DFT results

compound; symmetry; functional; remark; result
YAl3C3; P6_3/mmc; r2SCAN meta-GGA; has imaginary modes; min. phonon freq. (imag. as negative) -101 cm⁻¹
FeInVF6; C2; r²SCAN+U; has imaginary modes; "min. phonon freq. (imag. as negative) -145 cm⁻¹; frequency of the highest phonon mode 572 cm⁻¹; highest zone-center longitudinal optical phonon frequency 572 cm⁻¹"
NaPdZr2F11; C2/m; r2SCAN meta-GGA; has imaginary modes; "min. phonon freq. (imag. as negative) -46 cm⁻¹; frequency of the highest phonon mode 663 cm⁻¹; highest zone-center longitudinal optical phonon frequency 663 cm⁻¹"
LaYCu2O2Te2; P4mm; r2SCAN meta-GGA; has imaginary modes; "min. phonon freq. (imag. as negative) -11 cm⁻¹; frequency of the highest phonon mode 530 cm⁻¹; highest zone-center longitudinal optical phonon frequency 527 cm⁻¹"
lanthanum magnesium titanate; R-3; r2SCAN meta-GGA; has imaginary modes; "min. phonon freq. (imag. as negative) -28 cm⁻¹; frequency of the highest phonon mode 731 cm⁻¹"
NaCaFeAmO6; F-43m; r²SCAN+U; has imaginary modes; min. phonon freq. (imag. as negative) -195 cm⁻¹
CsAgAlF6; Pnma; r2SCAN meta-GGA; has imaginary modes; "min. phonon freq. (imag. as negative) -43 cm⁻¹; frequency of the highest phonon mode 667 cm⁻¹; highest zone-center longitudinal optical phonon frequency 667 cm⁻¹"
Sb3O4F; P2/c; r2SCAN meta-GGA; has imaginary modes; "min. phonon freq. (imag. as negative) -40 cm⁻¹; frequency of the highest phonon mode 796 cm⁻¹; highest zone-center longitudinal optical phonon frequency 792 cm⁻¹"
Y3Mg2Sb3O14; R-3m; r2SCAN meta-GGA; has imaginary modes; "min. phonon freq. (imag. as negative) -108 cm⁻¹; frequency of the highest phonon mode 833 cm⁻¹"
CaMgCrO4F; C2/c; r²SCAN+U; has imaginary modes; "min. phonon freq. (imag. as negative) -18 cm⁻¹; frequency of the highest phonon mode 919 cm⁻¹; highest zone-center longitudinal optical phonon frequency 918 cm⁻¹"
Bi3GaO6; Cmc2_1; r2SCAN meta-GGA; has imaginary modes; "min. phonon freq. (imag. as negative) -93 cm⁻¹; frequency of the highest phonon mode 680 cm⁻¹; highest zone-center longitudinal optical phonon frequency 680 cm⁻¹"
Zn2NiTeO6; C2/c; r²SCAN+U; has imaginary modes; "min. phonon freq. (imag. as negative) -27 cm⁻¹; frequency of the highest phonon mode 752 cm⁻¹; highest zone-center longitudinal optical phonon frequency 751 cm⁻¹"
Y2BiO5; P2_1/c; r2SCAN meta-GGA; has imaginary modes; min. phonon freq. (imag. as negative) -369 cm⁻¹
potassium hexabromoselenate; P4/mnc; r²SCAN+rVV10; has imaginary modes; "min. phonon freq. (imag. as negative) -15 cm⁻¹; frequency of the highest phonon mode 253 cm⁻¹; highest zone-center longitudinal optical phonon frequency 252 cm⁻¹"
cubic caesium antimonide; -; r²SCAN+rVV10; has imaginary modes; "min. phonon freq. (imag. as negative) -19 cm⁻¹; frequency of the highest phonon mode 94 cm⁻¹; highest zone-center longitudinal optical phonon frequency 94 cm⁻¹"
Ag2TeSe2S; Cmc2_1; r²SCAN+rVV10; has imaginary modes; "min. phonon freq. (imag. as negative) -27 cm⁻¹; frequency of the highest phonon mode 328 cm⁻¹; highest zone-center longitudinal optical phonon frequency 328 cm⁻¹"
Ag3PdF6; Fmmm; r2SCAN meta-GGA; has imaginary modes; "min. phonon freq. (imag. as negative) -144 cm⁻¹; frequency of the highest phonon mode 612 cm⁻¹; highest zone-center longitudinal optical phonon frequency 612 cm⁻¹"
Ag3InF7; Cm; r2SCAN meta-GGA; has imaginary modes; min. phonon freq. (imag. as negative) -13 cm⁻¹
CaMgCo2F8; Cmmm; r²SCAN+U; has imaginary modes; "min. phonon freq. (imag. as negative) -49 cm⁻¹; frequency of the highest phonon mode 566 cm⁻¹; highest zone-center longitudinal optical phonon frequency 566 cm⁻¹"
BiScS2; P2/c; r²SCAN+rVV10; has imaginary modes; "min. phonon freq. (imag. as negative) -36 cm⁻¹; frequency of the highest phonon mode 383 cm⁻¹"
manganese(II) tetrafluoroborate; C2/m; r²SCAN+U+rVV10; has imaginary modes; "min. phonon freq. (imag. as negative) -74 cm⁻¹; frequency of the highest phonon mode 1293 cm⁻¹; highest zone-center longitudinal optical phonon frequency 1289 cm⁻¹"
SrMgZn2F8; Cmmm; r2SCAN meta-GGA; has imaginary modes; "min. phonon freq. (imag. as negative) -49 cm⁻¹; frequency of the highest phonon mode 571 cm⁻¹; highest zone-center longitudinal optical phonon frequency 571 cm⁻¹"
Cu3GeF8; C222; r2SCAN meta-GGA; has imaginary modes; min. phonon freq. (imag. as negative) -67 cm⁻¹
germanium(II) oxide; Imm2; r²SCAN+rVV10; has imaginary modes; "min. phonon freq. (imag. as negative) -17 cm⁻¹; frequency of the highest phonon mode 697 cm⁻¹; highest zone-center longitudinal optical phonon frequency 697 cm⁻¹"